formula & symmetry & case & functional & remark & result \\
\hline
monoclinic HfO$_{2}$ & P2$_{1}$/c, no. 14 & W-for-Hf substitution complexed with an O monovacancy (W$_\text{Hf}$–V$_\text{O}$), minimum-energy configuration at every charge state & DFT-HSE06 & the supercell may bias an open shell's anisotropy; not checked against measurements & change in formation energy at a hydrostatic volume change of -1.5% (charge 0) -80 meV; change in formation energy at a hydrostatic volume change of +1.5% (charge 0) 78 meV; change in formation energy at -2% biaxial strain in the (001) plane (charge 0) -210 meV; change in formation energy at +2% biaxial strain in the (001) plane (charge 0) 85 meV; change in formation energy at -1% strain under uniaxial stress along [100] (charge 0) -21 meV; change in formation energy at +1% strain under uniaxial stress along [100] (charge 0) 18 meV \\
F atom loss from gaseous RhF$_{3}$ to form RhF$_{2}$ & - & - & B2GP-PLYP-D3(BJ)//ωB97X-D3(BJ) & not checked against measurements & bond dissociation energy at 0 K 2.46 eV \\
a shorted capacitor of polar (Pca21) Hf0.5Zr0.5O2 (111) between Ru(0001) electrodes & - & 6 cation planes thick, ordered alloy, hcp Ru strained to fit the film, abrupt single-domain model, polarization counted from cubic fluorite, polarized from bottom to top, with one O vacancy just above cation plane 1 from the bottom (by its place in the cubic fluorite), on a site that is threefold in the bulk, one per 45 Å², neutral cell & r2SCAN+rVV10 & not checked against measurements & distance from the emptied site to the nearest Zr (after relaxation) 2.22 Å; distance from the emptied site to the nearest Ru (after relaxation) 2.47 Å; distance from the emptied site to the nearest O (after relaxation) 1.92 Å; distance from the emptied site to the nearest Hf (after relaxation) 2.17 Å \\
w-Al$_{0.75}$Sc$_{0.25}$N:La with La at 8.33% of cation sites & - & film orientation (0001), -3% biaxial strain, Al$_{32}$Sc$_{12}$La$_{4}$N$_{48}$ simulation cell, one quasi-random structure & DFT-PBEsol & the same calculation in r2SCAN+rVV10 missed its lab check & optical permittivity perpendicular to c 5.80; optical permittivity along c 5.96 \\